DFT results

| formula | space group | case | experiment | functional | remark | result |
|---|---|---|---|---|---|---|
| Nb2CN | No. 129 | under uniaxial strain of -2.4% in the [001] direction | - | LDA | - | calculated VBM–CBM gap 0.00 eV |
| Si2GeO6 | No. 21 | under uniaxial strain of +0.8% in the [100] direction | - | GLLB-SC | - | calculated VBM–CBM gap 7.79 eV |
| wurtzite AlAs | P63mc | +3% biaxial strain in the (0001) plane, other dimensions held | - | LDA | - | mean NN distance 2.479 Å; shortest As–neighbor distance in the first coordination shell 2.479 Å; maximum first-shell bond length around arsenic 2.498 Å |
| AgCu2Sn | No. 216 | pressure: 16 GPa | - | PW91 | - | mean atomic volume 14.6 A^3/atom |
| CdSn2ZnO4 | No. 99 | - | - | r²SCAN+D3(BJ) | - | calculated VBM–CBM gap 1.14 eV |
| cubic GaN | - | - | band gap 3.3 eV (zincblende, 0 K) | B3LYP | - | calculated VBM–CBM gap 2.99 eV |
| BiGa2N3 | No. 8 | - | - | HSE06@PBE | - | calculated lowest direct band-gap energy E_dir 1.432 eV |
| TaMoN | No. 129 | under biaxial strain of -2.25% in the (110) plane | - | r2SCAN | - | DOS near EF (about ±0.2 eV) 0.241 states/eV per atom; strain energy per atom 29.07 meV per atom; ⟨σ∥⟩ (tension positive) -17.32 GPa |
| MgZn3S4 | P-43m | -0.5% biaxial strain in the (111) plane | - | PET-MAD-S 1.6 (machine-learned potential) | - | mean atomic volume 20.2 A^3/atom |
| CdZn5O6 | No. 8 | - | - | LDA | - | mean atomic volume 12.1 A^3/atom |
| PbGeO4 | Cmmm | - | - | LDA | doubtful: it includes the strain energy of another functional's geometry | enthalpy of formation -1.52 eV/atom |
| AlNbO4 | No. 115 | - | - | PBEsol | - | lattice parameter a 3.377 Å; c-axis length 5.122 Å; theoretical density 5.226 g/cm3; mean NN distance 1.901 Å |